Computed values

PBEsol run on RuIr in P4/mmm, +2.25% shear strain between [001] and [110] finished: avg. NN distance rNN = 2.656 Å, shortest Ir–X distance (X in the first shell) = 2.656 Å, longest Ir–X distance (X = first-shell neighbor) = 2.717 Å
PBE+D3(BJ) run on ZrNbS3Te in P3m1, on the lattice of ZrReS3Te finished: avg. NN distance rNN = 2.565 Å, average of the 6 shortest interatomic distances from the Nb site = 2.486 Å
PBEsol run on Fe2CoPd in #123, +4.5% shear strain between [100] and [001] finished: avg. NN distance rNN = 2.504 Å, shortest Pd–X distance (X in the first shell) = 2.504 Å, longest Pd–X distance (X = first-shell neighbor) = 2.619 Å
LDA run on Ru2RhCo in #10, +1.12% shear strain between [100] and [010] finished: avg. NN distance rNN = 2.578 Å, shortest Rh–X distance (X in the first shell) = 2.578 Å, longest Rh–X distance (X = first-shell neighbor) = 2.607 Å
PBEsol run on MgZnSnSe4 in #82, +1.5% shear strain between [001] and [100] finished: avg. NN distance rNN = 2.483 Å, shortest Sn–X distance (X in the first shell) = 2.553 Å, longest Sn–X distance (X = first-shell neighbor) = 2.558 Å
PBE run on Zr6AlSiC4 in #187, on the lattice of Ti6AlSiC4 finished: avg. NN distance rNN = 2.246 Å, mean first-shell distance at the Zr site = 2.186 Å
PBE+D3(BJ) run on Ga2TeSe in P-6m2, -3% uniaxial strain along [1-100], other dimensions held finished: avg. NN distance rNN = 2.494 Å, shortest Te–X distance (X in the first shell) = 2.615 Å, longest Te–X distance (X = first-shell neighbor) = 2.626 Å
PBE run on SnMoS4, sheet, +1% biaxial strain in its plane finished: avg. NN distance rNN = 2.462 Å, thickness d from the bottommost to the topmost atom = 3.133 Å, shortest Mo–X distance (X in the first shell) = 2.404 Å, longest Mo–X distance (X = first-shell neighbor) = 2.446 Å
PBEsol run on K2Te3 in Pnma, +2.25% biaxial strain in the (001) plane, other dimensions held finished: avg. NN distance rNN = 3.134 Å, shortest K–X distance (X in the first shell) = 3.541 Å, longest K–X distance (X = first-shell neighbor) = 3.941 Å
PBEsol run on Nb3Au in Pm-3n, on the lattice of Nb3Ir finished: avg. NN distance rNN = 2.629 Å, average of the 12 shortest interatomic distances from the Au site = 2.855 Å
r²SCAN+D3(BJ) run on W3MoS2Te6 in #6, -3.6% uniaxial strain along [100], other dimensions held finished: avg. NN distance rNN = 2.572 Å, shortest W–X distance (X in the first shell) = 2.391 Å, longest W–X distance (X = first-shell neighbor) = 2.803 Å
PBEsol run on InSbSTe2 in Pm, on the lattice of BiSbSTe2 finished: avg. NN distance rNN = 2.769 Å, average of the 6 shortest interatomic distances from the In site = 2.935 Å